Calculated properties

* Cd₄CsO₂Rb₃Se₄ in P1: r²SCAN electron band mass 0.23 m0
* InAl3P3Sb in Pmm2: PET-MAD-S 1.6 (machine-learned potential) volume 23.8 Å^3/atom
* Bi₂KO₆Ru in R3, -3.6% equibiaxial strain in (0001), other strain components zero: r²SCAN DOS near EF (about ±0.2 eV) 0.397 states/eV per atom, spin polarisation in the vicinity of the Fermi level -31.35 %, maximum local spin moment 1.561 Bohr magnetons
* InPd6Te in P4/mmm, -1% uniaxial strain along [110]: GGA-PBEsol DOS near EF (about ±0.2 eV) 0.544 states/eV per atom, strain energy per atom 0.796 meV atom⁻¹, uniaxial stress (+ tensile, − compressive) -1.532 GPa
* Pt2Al3 in P-3m1, +1.5% shear strain between [0001] and [1-100]: LAK DOS near EF (about ±0.2 eV) 0.162 states/eV per atom
* S₄Te₂Ti₃ in P-3m1: TPSS (remark: doubtful: it includes the strain energy of another functional's geometry) ΔEf -1.14 eV atom⁻¹
* LaPtSn in F-43m: r²SCAN DOS near EF (about ±0.2 eV) 1.864 states/eV per atom, Fermi-surface average of vF 1.704 10⁵ m/s
* Fe₂Pt₂V in C2/m: PET-OMat-S (machine-learned potential) B0 154 GPa
* PtAu2InBi in P3m1: HSE computed Eg 0.00 eV
* TiMo5 in Cmmm: r²SCAN B0 244 GPa
* Hg₄Mg₂SSe₄Te in Cm: PET-OMat-S (machine-learned potential) ΔEf -0.50 eV atom⁻¹
* Zn3STe2 in I212121: HSE D_calc 5.745 g/cm³, average nearest-neighbor distance 2.538 Å, unit cell dimension a 4.108 Å, unit-cell edge length b 7.224 Å, c 18.83 Å
* MgNi₇ in Fm-3m: r²SCAN (remark: doubtful) polycrystalline P-wave velocity 6.001 km s⁻¹, aggregate shear-wave velocity VS 3.239 km s⁻¹, Debye temperature from elastic constants 483.4 K
* Mn5Fe4Ni in P4/mmm: PET-OMat-S (machine-learned potential) elastic stiffness coefficient c44 114.8 GPa, polycrystalline Poisson's ratio ν (Hill average) 0.307, polycrystalline P-wave velocity 5.716 km s⁻¹, aggregate shear-wave velocity VS 3.017 km s⁻¹, Debye temperature from elastic constants 447.0 K
* Mg₈SeTe₇ in R3m: GGA-PBEsol electron band mass 0.23 m0
* Hf₃O₉Pb₂Sn in Cmmm, cell parameters taken from Pb₂SnTi₃O₉: HSE computed direct gap Eg,dir 3.006 eV, median photon energy hν for optical transitions 7.566 eV